DFT results

Compound & System & Theory & Remark & log10(k$_{rev}$/s⁻¹) at 300 °C, per site at unit coverages \\
\hline
SiH$_{3}$Cl(ads) → SiH$_{3}$(ads) + Cl(ads) on Si-terminated TaSi$_{2}$(10$\bar{1}$2) at an Cl precoverage of 9.2 nm⁻² & 1.53 nm² cell & harmonic transition-state theory on optB88-vdW//rev-vdW-DF2 & the same calculation in rev-vdW-DF2 missed its lab check on clean surfaces' barriers; the surface itself rearranges; the layer rearranges into a higher form than its reference, and a lower one may exist; an adsorbed state may be short-lived; the layer has a lower arrangement that the search missed; the barrier may be too high, as the path starts above the reactants' lowest state; counts from the reactant's rearranged layer; the top may be too high, as its layer is in a higher form than the reactant's; may include a further rebuilding of the surface; the layer is metastable & 0.8 \\
reaction AlH(CH$_{3}$)$_{2}$Cl* + Cu* → AlH(CH$_{3}$)Cl* + Cu(CH$_{3}$)* on Al/Cu-terminated θ-CuAl$_{2}$(101) & - & harmonic transition-state theory on r²SCAN+rVV10//rev-vdW-DF2 & the same calculation in rev-vdW-DF2 missed its lab check on barriers; the saddle is only one stage's, and another may be higher; the barrier may be far too high, as the path may not begin at the reactant's lowest pose; DFT didn't follow the whole path & 5.4 \\